First-principles data

amorphous In-Ga oxide (In:Ga = 3:1), O atom (bonded to 2 In and 1 Ga; 2.87 Å from the defect) at interstitial H (charge -1; as H on metal; nearest metals Ga at 1.6 Å, In at 2.4 Å, In at 3.1 Å, In at 3.3 Å and Ga at 3.6 Å)
functional: DFT-r2SCAN
remark: such values missed their lab check; a learned potential made the glass; usually not the lowest form at this charge; includes a lasting rearrangement of the glass
quadrupole coupling C_Q of ¹⁷O: 3.48 MHz
field-gradient asymmetry η: 0.62

β-Ga2O3 (#12), Mg_Ga–Mg_Ga center, charge 0, spin 1, on the Ga site with 4 O at a mean 1.84 Å and the Ga site with 6 O at a mean 2.00 Å, about C1 symmetry, nucleus: Mg with 4 O at 1.87 to 1.99 Å, part of the defect, 1.97 Å from the atom with the most spin
functional: DFT-HSE06
remark: the isotropic part lacks core polarization
isotropic ²⁵Mg hyperfine coupling a: 2.99 MHz
axial ²⁵Mg hyperfine coupling b (A∥ = a + 2b): 0.12 MHz

clean Ge(100)-p(2×2) with buckled dimers, C atom (in CH3In; bonded to 3 H and In) of the adsorbed product of the step InMe2* → InMe* + Me* (earlier: InMe3 dissociates at its bond to Me), θ = 0.78 nm⁻²
functional: PBEsol ΔSCF on r2SCAN+rVV10 geometries
remark: its lab check passed, but had no case like this; the product may have lower forms
core-level C 1s binding energy (from the vacuum level of the adsorbate-free surface, calibrated to one measured line): 288.25 eV

bare bixbyite Y2O3(111), top Y atom (originally bonded to 5 O) carrying 2 dmae (the surface has 2 H on its O atoms; dmae = 2-dimethylaminoethoxide), 1.94 nm² cell
functional: r2SCAN+rVV10
remark: a state may be metastable
Bader charge of the Y atom: 2.17 e
total Bader charge of the ligands: -1.63 e
outward displacement of the Y atom: -0.04 Å
length of the Y atom's shortest bond to the surface: 2.08 Å
number of the Y atom's remaining bonds to the surface: 3

product complex of the gas-phase abstraction Ni(Me-amd)2 + OH → Ni(CH3NC(CH3)NCH2)(Me-amd) + H2O, doublet; Me-amd: N,N'-dimethylacetamidinate
functional: ωB97X-D3(BJ)
entropy at 298 K and 1 bar relative to the separated reactants: -124.9 J/(mol K)
total Hirshfeld charge on the first reactant's atoms: 0.23 e
net spin population on the first reactant's atoms: 1.00

Ru(0001) + 1/4 ML O (hcp hollows, 2×2), band of the skeletal bend at N bonded to two C and two Ru (mixed with the motion of the slab's own bonds; the 3rd highest in wavenumber of 3 such; one mode per cell) at the reacting site after the step Ti(NMe2)4 → Ti(NMe2)3* + NMe2*, 1.0 nm² surface cell
functional: rev-vdW-DF2
remark: such values missed their lab check in r2SCAN+rVV10; the product may have lower forms
harmonic wavenumber: 306 cm-1

a-InGaZnO4 cooled at a rate of 270 × 10¹² K/s, O atom (bonded to 2 In and 1 Ga; to 2 In, 1 Ga and 1 Zn without the defect; 3.70 Å from the defect) at an O vacancy (charge +2; the missing O was bonded to 1 In and 2 Ga; nearest metals Ga at 2.0 Å, In at 2.1 Å, In at 2.8 Å, Ga at 3.0 Å and Ga at 3.1 Å)
functional: LAK on r2SCAN geometries
remark: such values missed their lab check; a learned potential made the glass
quadrupole coupling C_Q of ¹⁷O: 4.35 MHz

decomposition of Ti(CH3)Cl3* to TiCl3* + CH3* on C54-structured TiSi2(111) with Si termination and a precoverage of 17.6 H/nm², supercell area of 1.36 nm²
functional: harmonic transition-state theory on r2SCAN+rVV10//rev-vdW-DF2
remark: the same calculation in rev-vdW-DF2 missed its lab check on clean surfaces' barriers; the surface itself rearranges; the layer rearranges into a higher form than its reference, and a lower one may exist; it may split as it lands; the layer has a lower arrangement that the search missed; the barrier may be far too high, as the path may not begin at the reactant's lowest pose; the search may have missed a lower arrangement of the layer; may include a further rebuilding of the surface; only an estimate, as no saddle converged; may be too fast, as any rise to the separated fragments isn't counted
log10 of the forward rate constant in s⁻¹ (200 °C): 4.5
log10 of the forward rate constant in s⁻¹ (300 °C): 6.0
log10 of the forward rate constant in s⁻¹ (400 °C): 7.0

reaction Mo(N(CH3)2)4(g) + 2 SiH4(g) → MoSi2(s) + 4 HN(CH3)2(g) + 2 H2(g)
functional: CCSD(T) with measured sublimation enthalpies and rev-vdW-DF2's formation energy of the solid
reaction enthalpy at 298 K: -4.09 eV

Ga_As defect near the Al2O3/In0.5Ga0.5As(001) interface with cation termination, at a depth of 4.7 Å in In0.5Ga0.5As from interface 2 with Al2O3, bottom In0.5Ga0.5As(001) face with cation termination, site with bonds to 2 Ga and 2 In
functional: TASK
remark: one site in one model; not converged with the cell's size; the same calculation in HSE06 missed its lab check
transition level above valence band of In0.5Ga0.5As (0/-1): 0.22 eV

hydrolytic cleavage of the silicon–germanium bond of the SiGe model compound SiF3-Ge(SiH3)3 by H2O in an aqueous medium, microsolvated by 3 additional waters, in pure water, associative channel
functional: ωB97M-V/SMD//B3LYP-D4
remark: this method missed its lab check; the change with temperature is unreliable; ωB97M-V's barriers for Ge and SiGe are far above those from measured etch rates
Gibbs energy barrier at 80 °C (largest rise from the reactants or any minimum reached first): 63.9 kJ/mol
log10 of the Eyring rate per bond in s⁻¹ (80 °C, in pure water): 3.4
Gibbs energy barrier at 160 °C (largest rise from the reactants or any minimum reached first): 77.7 kJ/mol
log10 of the Eyring rate per bond in s⁻¹ (160 °C, in pure water): 3.6

hydroxyl-covered anatase TiO2(001) with a terminal OH density of 4.7 × 10¹⁴ cm⁻², Si atom (in C4H12NSi; bonded to 2 H and N, and to O of the surface) of the adsorbed product of the step O-H* + SiH2(NEt2)2 → O-SiH2(NEt2)* + HNEt2, θ = 0.78 nm⁻²
functional: PBEsol ΔSCF on r2SCAN+rVV10 geometries
remark: its lab check passed, but had no case like this; the real surface's full reconstruction is left out; the product may have lower forms
core-level Si 2p3/2 binding energy (from the vacuum level of the adsorbate-free surface, calibrated to one measured line): 106.20 eV

HfO2 (monoclinic, (001) orientation) on SiO2 (amorphous), O atom (bonded to 4 Hf at 2.16 to 2.30 Å; 3.1 Å from the defect's centre; 5.2 Å into the monoclinic HfO2 from the interface) at interstitial H (charge +1; 5.6 Å into the monoclinic HfO2 from the interface) in a stack
functional: PBEsol ΔSCF on HSE06 geometries
remark: atoms' shifts narrowly missed their lab check; one small model of the interface
core-level O 1s binding-energy shift (relative to the mean line inside the monoclinic HfO2 without the defect): 0.59 eV
initial-state part of the O 1s shift (relative to the mean line inside the monoclinic HfO2 without the defect): 0.60 eV
final-state (screening) part of the O 1s shift (relative to the mean line inside the monoclinic HfO2 without the defect): -0.01 eV

the aqueous cleavage of the Al-P bond of Al(OH)2(H2O)-PH2 (a cluster model of AlP) by acid hydrolysis with H3O⁺, 3 further explicit waters, etchant at 1 mol/L, hydrolysis
functional: ωB97M-V/C-PCM//B3LYP-D4
remark: this method missed its lab check; includes the metal's uptake of water; the metal may hold too few waters
Gibbs energy of the reactant complex relative to the separated reactants (25 °C): -15.1 kJ/mol
Gibbs energy of the first transition state relative to the separated reactants (2 H transfers, 25 °C): 24.0 kJ/mol
Gibbs energy of the intermediate relative to the separated reactants (with the bond whole and no new group other than water on the metal, 25 °C): -71.7 kJ/mol
Gibbs energy of the product complex relative to the separated reactants (25 °C): -92.7 kJ/mol

CuAl2 (#140), randomly distributed In_Al substitutional defects, 6.2 defects per 100 lattice sites, i.e. 9% of the Al sublattice, static lattice, directionally averaged
functional: PBEsol + Kubo-Greenwood
remark: the extrapolation to zero broadening is over 20% unsure; may be somewhat high, as the method gives the perfect crystal a resistivity too
residual resistivity: 2.8 μΩ cm
residual resistivity per defect concentration: 0.45 μΩ cm per % of sites

rutile SnO2 (P42/mnm), In on Sn's site, net spin 1 μB at charge 0 and 0 μB at charge -1
functional: DD-r2SCAN + one-dimensional multiphonon theory with HSE06 coupling
remark: other routes probably dominate; such values missed their lab check badly, and real capture can be far faster
direct multiphonon capture cross-section at 300 K (electron capture at charge 0): 4.3e-24 cm²

C on O's site near the interface of amorphous Al2O3 on bixbyite In2O3(001), 6.2 Å into the bixbyite In2O3 from interface 1
functional: DFT-r2SCAN
remark: one site in one model; a nearby site is lower; a lower state of another sort isn't counted; includes a wider rearrangement of the stack; an unsure charge correction; the same calculation in HSE06 missed its lab check
transition level above valence band of bixbyite In2O3 (+4/+2): 1.62 eV

amorphous Ga-Zn oxide (Ga:Zn = 5:1), O atom (bonded to 2 Ga and 1 Zn at 1.83 to 1.95 Å) (the higher in coupling of 2 such), defect-free, quenched sample 8
functional: r2SCAN with semicore states
remark: such values missed their lab check; a learned potential made the glass
quadrupole coupling C_Q of ¹⁷O: 5.35 MHz

ligand-exchange pathway from ReCl5 + Al(CH3)3 to Re(CH3)Cl4 + Al(CH3)2Cl in the gas phase
functional: CCSD(T)//ωB97X-D3(BJ)
remark: not checked against measurements; strong spin-orbit coupling is left out
reaction enthalpy at 298 K: -117.0 kJ/mol

amorphous In-Ga-Zn oxide (In:Ga:Zn = 5:1:6), In atom (bonded to 5 O; to 6 O without the defect; 2.39 Å from the defect) at an O vacancy (charge 0; the missing O was bonded to 2 In and 2 Zn; nearest metals In at 1.7 Å, Zn at 1.7 Å, In at 2.4 Å, Zn at 2.7 Å and Zn at 3.1 Å)
functional: LAK on r2SCAN geometries
remark: such values missed their lab check, which had only other elements; a learned potential made the glass; the sign means little, as η is near 1
quadrupole coupling C_Q of ¹¹⁵In: 177 MHz

gaseous RuCpMe, name: (cyclopentadienyl)(methyl)ruthenium
functional: G0W0@ωB97X-D3(BJ)//ωB97X-D3(BJ)
remark: not checked against measurements
binding energy of occupied level 1 (counted from the highest, with levels of like energy grouped): 7.2 eV
binding energy of occupied level 2 (counted from the highest, with levels of like energy grouped): 7.7 eV
binding energy of occupied level 3 (counted from the highest, with levels of like energy grouped): 8.9 eV
binding energy of occupied level 4 (counted from the highest, with levels of like energy grouped): 10.1 eV
binding energy of occupied level 5 (counted from the highest, with levels of like energy grouped): 10.3 eV
binding energy of occupied level 6 (counted from the highest, with levels of like energy grouped): 12.9 eV

[Co(H2O)6]²⁺ + C6H15NO3 = [Co(C6H15NO3)(H2O)2]²⁺ + 4 H2O (aqueous), ligand, in any protonation state: triethanolamine
functional: PBE0-D3(BJ)/SMD//B3LYP-D4 with no outer waters
remark: the same calculation in ωB97M-V/SMD missed its lab check; the method's mean absolute error on like measurements is 10.0 log units
log10 of the binding constant at 25 °C: 9.8

NH2/NH-terminated β-Si3N4(0001) (6.0 NH2 nm⁻², 6.0 NH nm⁻²), band of the rock of NH2 bonded to Hf (one mode per cell) at the reacting site before the step N-H* + N-Hf(NH2)3* → (N)2Hf(NH2)2* + NH3 (earlier: HfCl4 binds at N-H and loses Cl as HCl, then NH3 replaces the grafted group's Cl with NH2, releasing HCl (three times)), 1.5 nm² surface cell
functional: r2SCAN+rVV10
remark: less sure, as it couples to atoms that were held
share of the named motion in the band: 61 %

transition state of the gas-phase reaction CoCp(CO)2 + SiF(OSiH3)3 → CoF(CO)2 + Si(OSiH3)3(cyclo[CHCHCHCHCH]), triplet path, step 2 of 2; second reactant: a molecular model of a fluoride; surface modeled: silica
functional: ωB97X-D3(BJ)
remark: another of the model's groups binds in the highest saddle, which may lie too low
magnitude of the imaginary frequency: 79 cm-1
total Hirshfeld charge on the first reactant's atoms: 0.33 e
net spin population on the first reactant's atoms: 1.91

amorphous In-Ga oxide (In:Ga = 1:2), In atom (bonded to 6 O; to 7 O without the defect; 2.38 Å from the defect) at an O vacancy (charge +2; the missing O was bonded to 2 In and 2 Ga; nearest metals Ga at 2.3 Å, In at 2.4 Å, Ga at 2.4 Å, In at 2.4 Å and Ga at 3.3 Å)
functional: DFT-r2SCAN
remark: such values missed their lab check, which had only other elements; a learned potential made the glass
quadrupole coupling C_Q of ¹¹⁵In: 125 MHz
field-gradient asymmetry η: 0.43

lithium- and tantalum-codoped wurtzite GaN, with 12.5% and 12.5% of cation sites occupied, respectively, fully relaxed, one Ga36Li6Ta6N48 SQS, lowest unconstrained polarization switching pathway found for 48 f.u.
functional: DFT-PBEsol
remark: not checked against measurements
switching barrier: 60.5 meV per formula unit

silicon monovacancy near the interface of Al2O3 with the (001) face of silicon, Si side of interface 1 (upper Si(001) face adjoining Al2O3), depth 4.6 Å, site with 4 Si neighbors
functional: DFT-HSE06
remark: one site in one model; a metastable level; the defect moves or rebonds away from this site; a nearby site is lower; a lower state of another sort isn't counted; includes a wider rearrangement of the stack; not converged with the cell's size; this method missed its lab check
transition level above valence band of Si (-1/-2): 0.56 eV
transition level below conduction band of Si (-1/-2): 0.56 eV
transition level above valence band of amorphous Al2O3 (-1/-2): 2.76 eV
transition level below conduction band of amorphous Al2O3 (-1/-2): 2.67 eV

SiO2 on Si0.75Ge0.25(110) coherently strained to Si, Si dangling bond (backed by three Si, a centre of the Pb family) near the interface, 0.9 Å into the Si0.75Ge0.25 from interface 1, total charge 0, reaction: Si• + H2S → Si-SH + H
functional: r2SCAN+rVV10
remark: one path at one site in one model; the bonds that change differ from those named; the released atom ends up bonded, not free; the products have a lower arrangement; not checked against measurements
reverse barrier: 0.49 eV

aqueous cleavage of the Ge-Si bond of Ge(OH)2-Si on an edge of a ten-atom cage cut from silicon and capped with H, as on a (100) face, with Si elsewhere (a cluster model of SiGe) by HF, 3 additional explicit H₂O, etchant at 1 mol L⁻¹, associative reaction path
functional: PBE0-D3(BJ)/SMD//B3LYP-D4
remark: this method missed its lab check
Gibbs energy of the reactant complex relative to the separated reactants (25 °C): 10.7 kJ/mol
Gibbs energy of the first transition state relative to the separated reactants (Ge-F forms, 25 °C): 65.9 kJ/mol
Gibbs energy of the first intermediate relative to the separated reactants (adduct, 25 °C): 61.7 kJ/mol
Gibbs energy of the second intermediate relative to the separated reactants (with the bond broken and a new group on the center, 25 °C): 121.2 kJ/mol
Gibbs energy of the third transition state relative to the separated reactants (2 H transfers, 25 °C): 120.6 kJ/mol
Gibbs energy of the product complex relative to the separated reactants (25 °C): 19.2 kJ/mol

aqueous-phase [Co(C7H4O3)(H2O)4], octahedral, quartet, ligand bound by 1 carboxyl O and 1 phenolic O; ligand, in any protonation state: salicylate
functional: B3LYP-D4/C-PCM with no outer waters
highest harmonic wavenumber: 3834 cm-1

amorphous HfO2 with a surface fluorine density of 6.7 nm⁻², Ru atom (bonded to 10 C, and to Hf of the surface) of intact adsorbed RuCp2, θ = 0.84 nm⁻²
functional: r2SCAN ΔSCF on r2SCAN+rVV10 geometries
remark: its lab check passed, but had no case like this; one small patch, and a learned potential made the glass; the surface is metastable, as it has a lower form; its calibration, in a metal, may not carry over; less sure for a transition metal in a compound
core-level Ru 3d5/2 binding energy (from the vacuum level of the adsorbate-free surface, calibrated to one measured line): 286.30 eV

HiPr-amd adsorbed on Ni/Si-terminated NiSi(010) (axes b < a < c), HiPr-amd: N,N'-diisopropylacetamidine
functional: detailed balance with unit sticking on optB88-vdW//rev-vdW-DF2
remark: the same calculation in rev-vdW-DF2 missed its lab check on binding energies
log10 of the desorption rate constant in s⁻¹ (200 °C): -4.5
log10 of the desorption rate constant in s⁻¹ (300 °C): -0.2
log10 of the desorption rate constant in s⁻¹ (400 °C): 2.9